Simulation summary

| crystal | space group | case | theory | remark | total magnetization of the cell [μB] | maximum spin magnetic moment on a single atom [μB] |
|---|---|---|---|---|---|---|
| ZnY₂Se₄ | Fd-3m, cubic | zirconium on the yttrium site, x_Zr = 12.5% | PBEsol0 | doubtful | 0.500 | 0.217 |
| SrBa₅O₆ | C2/m, monoclinic | neutral barium monovacancy (site 1 of 3), cell size N_atoms = 24 | AM05 | - | 2 | 0.251 |
| Al₂GaScO₆ | R3, rhombohedral | neutral gallium monovacancy, cell size N_atoms = 40 | DFT-PBEsol | - | 2.999 | 0.347 |
| In₄PAs₂Sb | R3m, rhombohedral | silicon on the antimony site, 1 out of 4 | DFT-r2SCAN | doubtful: the moment doesn't fit the electron count, so bands are partly filled on this k-mesh | 0.584 | 0.054 |
| ZnLi₆O₄ | P4₂/nmc, tetragonal | copper on the zinc site, 1 out of 4 | DFT-PBE | - | 1 | 0.561 |
| Al₂GaB₃N₆ | P3m1, trigonal | silicon on the boron site (site 2 of 3), 1 out of 12 | DFT-r2SCAN | - | 1 | 0.130 |
| PtZrSi | F-43m, cubic | neutral lithium at an interstitial site, cell size N_atoms = 24 | DFT-PBE | doubtful | 0.435 | 0.049 |
| α-quartz silica | P3₁21, trigonal | nitrogen on the oxygen site, x_N = 5.56% | MS2 | - | 1 | 0.571 |